Crystal & Method & Result \\
\hline
cubic Cu(100) covered by orthorhombic YSi(010), fit 4 & r2SCAN+rVV10 & work of separation 2.18 J/m²; shortest distance across 2.56 Å; contact potential -2.11 eV \\
rhombohedral Al$_{2}$O$_{3}$(0001) covered by rhombohedral KTbS$_{2}$(0001) & r2SCAN+rVV10 & work of separation 0.715 J/m²; shortest distance across 2.49 Å; interface dipole -2.37 eV \\
cubic RbCl(100) covered by cubic RbH(100) & r2SCAN+rVV10 & work of separation 0.173 J/m²; shortest distance across 3.28 Å; interface dipole 0.0796 eV \\
Cmcm SnSe(010) on P42/mnm SnO2(100) & r2SCAN+rVV10 & work of separation 0.384 J/m²; shortest distance across 2.53 Å; interface dipole -1.31 eV \\